First-principles data

We ran r²SCAN+rVV10 on BaMgBiH (space group P3m1) and found that its ratio of bulk modulus to shear modulus is 1.40, its speed of sound (longitudinal) is 3.40 km/s, its transverse acoustic velocity is 2.06 km/s, its vm is 2.27 km/s, its θ_Debye is 227 K and its minimal lattice thermal conductivity (k_min) is 0.47 W/(m·K).